Calculated properties

At the PBEsol+DMFT level, the (100) surface plane of GaRhLa (space group P4/nmm, no. 129) (film thickness 4.3 Å) shows a largest lasting magnetic moment of any d shell in the paramagnetic regime of 0.062 Bohr magnetons, a maximum instantaneous local moment of a d shell of 1.186 Bohr magnetons and a quasiparticle mass enhancement of 1.024.
According to GGA-PBEsol, the Se_P defect in Sc₆P₂Te₃S (space group P1̄, no. 2) (substituted fraction x = 1/6) has a substitution energy E_sub of -0.07 eV.
At the r²SCAN level, Sc₄CBiPb (space group Cmcm, no. 63) shows a formation energy of -0.84 eV per atom.
According to r²SCAN+rVV10, the Co_Si defect in Ba₃SiO₅ (space group I4/mcm, no. 140) (substituted fraction x = 1/4) has a total spin moment per cell of 5 Bohr magnetons and a maximum atom-resolved spin moment of 3.008 Bohr magnetons.
According to N12, the (101) surface plane of ordered Ti₂Ge₀.₅Si₀.₅ (space group P4/mcc, no. 124) (film thickness 9.6 Å) has a DOS within ~0.2 eV of E_F of 0.924 states/eV per atom.
According to r²SCAN, the neutral V_Ca defect in CaSrRb₂As₂ (space group P4̄m2, no. 115) (24-atom simulation cell) has a mean outward displacement of first-shell atoms from the defect site of 0.316 Å and a maximum atomic displacement in the host lattice of 0.316 Å.
According to HSE03, a sheet of HfTaSe2Te2 (space group Cm) (2 layers) (remark: doubtful) has an electron work function of 4.52 eV.
According to GGA-PBEsol, the B_C defect in BeCN₂ (space group I4̄m2, no. 119) (substituted fraction x = 1/9) has a substitution energy E_sub of 0.73 eV.
At the HSE12s level, the (110) surface plane of Bi₂Ni₂ZrMg (space group I4̄2d, no. 122) (film thickness 8.7 Å) shows a conduction band minimum below the vacuum level of 3.70 eV.
According to r²SCAN, the (100) surface plane of Cr₂ReO₆ (space group P4₂/mnm, no. 136) (film thickness 4.5 Å) has a maximum atom-resolved spin moment of 2.446 Bohr magnetons.
According to r²SCAN, the (010) surface plane of LiNaTe (space group Pnma, no. 62) (film thickness 9.1 Å) has an ionisation energy of 4.76 eV.
At the PBEsol+DMFT level, the Al_Si defect in Rh₂CaSi₂ (space group I4/mmm, no. 139) (substituted fraction x = 1/10) shows a largest lasting magnetic moment of any d shell in the paramagnetic regime of 0.054 Bohr magnetons and a maximum instantaneous local moment of a d shell of 1.140 Bohr magnetons.
According to r²SCAN+rVV10, GaSbSe₂Te (space group P3m1, no. 156) has a DOS within ~0.4 eV of E_F of 0.143 states/eV per atom.
At the HSE12s level, the (10-10) surface of In5Bi (space group R32) (9.9 Å film) (remark: doubtful: it includes the strain energy of another functional's geometry) shows a surface energy σ of 0.31 J m⁻².
At the B3PW91 level, B substituting for Al (site 1 of 4) in Al7PSb6 (space group I-4m2) (1 in 14) shows a computed max. energy gap near E_F of 1.762 eV and a computed E_LUMO − E_HOMO of 1.762 eV.
According to GGA-PBEsol, ordered PbS₀.₅Se₀.₅ (space group Fmmm, no. 69) has a mean atomic volume of 27.0 Å3/atom.